First-principles data

According to DFT-PBE, SnPbGeSi (Pmm2) has a density of states within about 0.4 eV of the Fermi level of 0.218 states/eV per atom.
According to SCAN, MnCo intermetallic (P4/mmm) has a density of states within about 0.4 eV of the Fermi level of 1.105 states/eV per atom, a spin polarisation near the Fermi level of 10.39 % and a largest spin moment on one atom of 1.243 μB.
At the DFT-PBEsol level, ordered Hf$_{0.5}$Ti$_{0.5}$Si$_2$ (P2$_1$/m) shows a density of states within about 0.4 eV of the Fermi level of 0.265 states/eV per atom.
At the DFT-PBE level, $\mathrm{Pb_{Bi}}$ in Cu$_3$Sn$_2$Bi intermetallic (P$\bar{3}$m1) (1 out of 6) shows a density of states within about 0.4 eV of the Fermi level of 0.401 states/eV per atom.
According to DFT-PBE, CoCuAl$_2$ intermetallic (P4/mmm) has a density of states within about 0.4 eV of the Fermi level of 0.380 states/eV per atom, a spin polarisation near the Fermi level of -0.38 % and a largest spin moment on one atom of 0.541 μB.
At the DFT-PBEsol level, $\mathrm{V_{Ni}}^{×}$ in cobalt nickel silicide (CoNiSi$_4$) (P4/mmm) (24-atom simulation cell) shows a density of states within about 0.4 eV of the Fermi level of 0.247 states/eV per atom.
At the WC level, HfTi$_3$Si$_3$Ge (Pm) shows a density of states within about 0.4 eV of the Fermi level of 0.389 states/eV per atom.
According to DFT-PBEsol, $\mathrm{Fe_{Ru}}$ in ruthenium zinc silicide (Ru$_2$ZnSi) (P4/mmm) (12.5% Fe-doped) has a density of states within about 0.4 eV of the Fermi level of 0.722 states/eV per atom, a spin polarisation near the Fermi level of -21.16 %, a net spin moment of the cell of 2.808 μB and a largest spin moment on one atom of 2.078 μB.
According to revTPSS, $\mathrm{V_{Al}}^{×}$ in titanium aluminide (P$\bar{6}$m2) (36-atom simulation cell) has a density of states within about 0.4 eV of the Fermi level of 1.079 states/eV per atom.
According to r2SCAN+D3(BJ)-ATM, NbWS$_3$Se (P1) has a density of states within about 0.4 eV of the Fermi level of 0.422 states/eV per atom.
At the DFT-PBEsol level, $\mathrm{V_{Si}}^{×}$ (next to 4 Si) in ordered Si$_{0.5}$Ge$_{0.25}$Sn$_{0.25}$ (P$\bar{6}$m2) (32-atom simulation cell) shows a density of states within about 0.4 eV of the Fermi level of 0.195 states/eV per atom.
At the PBE+D3(BJ) level, $\mathrm{V_{Re}}^{×}$ in MoReS$_3$Se (P3m1) (24-atom simulation cell) shows a density of states within about 0.4 eV of the Fermi level of 0.314 states/eV per atom.
At the WC level, ordered NiAl$_{1.5}$In$_{1.5}$ (P2/m) shows a density of states within about 0.4 eV of the Fermi level of 0.402 states/eV per atom.
According to DFT-r2SCAN, TiSi2-type titanium digermanide has a density of states within about 0.4 eV of the Fermi level of 0.329 states/eV per atom.
At the DFT-PBEsol level, NaPd$_3$ intermetallic (I4/mmm) (remark: doubtful) shows a density of states within about 0.4 eV of the Fermi level of 0.907 states/eV per atom.
At the DFT-r2SCAN level, zirconium titanium vanadium silicide (ZrTiV$_2$Si$_8$) (C222) shows a density of states within about 0.4 eV of the Fermi level of 0.317 states/eV per atom and an energy of mixing from TiVSi4 and ZrVSi4 in the F222 structure of 4.940 meV/atom.